We ran DFT (PBEsol) on Ti2PdZn (P4/mmm) ((001) in-plane biaxial strain of -2%) and found that its density of electronic states g(E) within roughly 0.2 eV on either side of the Fermi level is 1.047 states/eV per atom, its average Fermi velocity is 2.514 10⁵ m/s, its energy relative to the unstrained structure is 3.934 meV/atom and its average in-plane stress (tensile positive) is -1.992 GPa.
When hcp lead is calculated with DFT (PBE), the density of electronic states g(E) within roughly 0.2 eV on either side of the Fermi level is 0.552 states/eV per atom and the average Fermi velocity is 11.70 10⁵ m/s.